When substitutional F at the O site in amorphous InGaZnO₄ quenched at 3 K/ps (at an O site originally bonded to Ga at 1.90 Å, Zn at 1.92 Å, Zn at 2.01 Å, In at 2.30 Å, Fermi level at the conduction band minimum, against ½F2 and ½O2) is calculated with DD-PBE0 (remark: a learned potential made the glass; not checked against measurements; one site in one model), the formation energy of the defect in the +1 charge state is -0.12 eV. We ran transition-state theory on HSE06-D3(BJ)//r2SCAN+rVV10 on bis(cyclopentadienyl)ruthenium adsorbed on a full inhibitor layer of bis(dimethylamino)dimethylsilane (bound by SiMe2(NMe2)2 + H* → SiC4H12N* + C2H7N; 0.7 per nm²) on methylated amorphous SiO₂ with 2.8 Si-CH₃/nm² and 1.4 OH/nm² (model of SiOCH) (1.45 nm² cell, gas at 10 Pa) (remark: not checked against measurements; one patch of a glass that a learned potential made; the slab may have a lower form; with estimated vibrations) and found that its log10(θ) at adsorption-desorption equilibrium for the intact molecule, 250 °C, reactions ignored is -6.3.